Calculated properties

We ran DFT (r2SCAN) on TaBeB (Imma, no. 74) and found that its calculated density is 11.18 g/cm³, its E$_{compound}$ − E$_{competing}$ phases is 90 meV/atom, its cohesive energy is 6.62 eV per atom and its total DOS at the Fermi energy is 0.10 per eV per atom.
When Li3NbOCl5 (P2/m) is calculated with r²SCAN+rVV10, the calculated density is 2.77 g/cm³, the E$_{compound}$ − E$_{competing}$ phases is 40 meV/atom and the cohesive energy is 4.19 eV per atom.
We ran r²SCAN+rVV10 on KBaBi (P6$_3$/mmc, no. 194) and found that its calculated density is 5.34 g/cm³, its E$_{compound}$ − E$_{competing}$ phases is -62 meV/atom and its cohesive energy is 2.84 eV per atom.
When KBeBO3 (P63/m) is calculated with r²SCAN+rVV10, the calculated density is 2.40 g/cm³, the E$_{compound}$ − E$_{competing}$ phases is 53 meV/atom and the cohesive energy is 5.90 eV per atom.
When Pr$_4$Sc$_5$Rh$_7$O$_{24}$ (P$\bar{1}$, no. 2) is calculated with DFT (r2SCAN), the calculated density is 6.87 g/cm³ and the E$_{compound}$ − E$_{competing}$ phases is 46 meV/atom.
We ran DFT (r2SCAN) on SrLaPt$_2$Sb$_2$ (Imm2, no. 44) and found that its calculated density is 9.06 g/cm³, its E$_{compound}$ − E$_{competing}$ phases is 26 meV/atom, its cohesive energy is 4.89 eV per atom and its total DOS at the Fermi energy is 0.43 per eV per atom.
When Cs2VOF5 (Cm) is calculated with DFT (r2SCAN), the calculated density is 4.35 g/cm³, the E$_{compound}$ − E$_{competing}$ phases is -51 meV/atom and the cohesive energy is 4.55 eV per atom.
We ran DFT (r2SCAN) on Ti$_3$Te (Pm$\bar{3}$m, no. 221) and found that its calculated density is 6.36 g/cm³, its E$_{compound}$ − E$_{competing}$ phases is 107 meV/atom, its cohesive energy is 4.41 eV per atom and its total DOS at the Fermi energy is 0.87 per eV per atom.